Calculations on the etch step (*O)3Si(CF3) + HCl(g) → (*O)3SiCl + CHF3(g) (HCl replacing CF3) on α-cristobalite SiO<sub>2</sub>(101) surface with 4.9 single silanols/nm² (1.63 nm² surface cell) with HSE06-D3(BJ)//r2SCAN+rVV10 with a CCSD(T) cluster correction (remark: not checked against measurements) yield a pre-reaction adsorption energy (negative = favorable) of -0.28 eV, a relative energy of the separated products (separated reactants = 0) of -1.37 eV, an energy change on forming the adsorbed products from the separated reactants of -1.69 eV and an E<sub>des</sub> of the gaseous product of 0.31 eV.
With RPBE//r2SCAN+rVV10, we obtain for the etch step (*Si)2(*SiH)Si(OH) + HBr(g) → (*Si)2(*SiH)SiBr + H2O(g) (HBr replacing OH) on Si(100)-(2×1), with one OH and one H on each dimer, and every OH on the same side of the row (1.18 nm² cell) (remark: not checked against measurements) a pre-reaction adsorption energy, negative for a bound state of -0.08 eV, a ΔE<sub>r</sub> from isolated reactants to desorbed products of -0.24 eV, an energy of the adsorbed product state with respect to the separated reactants of -0.23 eV and an E<sub>des</sub>(product) of -0.02 eV.
With ωB97M-V//r2SCAN+rVV10 with a CCSD(T) cluster correction, we obtain for the reaction O-H* + SiMe3(NMe2) → O-SiMe3* + HNMe2 (first ligand exchange) on Si0.5Ge0.5(100), with OH on each dimer's Si and H on its Ge, on alternate sides of the row (1.22 nm² surface cell) (remark: not checked against measurements; one random arrangement of the alloy) an adsorption energy prior to reaction, negative for binding of -0.80 eV, a reaction energy after desorption of the gaseous product, relative to the separated reactants of -1.06 eV, a pre-desorption reaction energy, from separated reactants to adsorbed products of -1.40 eV and an energy required to desorb the gaseous product of 0.34 eV.